| Formula | System | Method | Remark | min. d(C–Y), adsorbate C to surface Y [Å] | Largest Δd(C-C) on adsorption [Å] |
|---|---|---|---|---|---|
| RuCp2 adsorbed on fluorinated bixbyite Y2O3(111), with 9.3 F per nm² | molecular adsorption, coverage 0.52 nm⁻² | r²SCAN+rVV10 | one of several forms of this termination | 2.90 | 0.010 |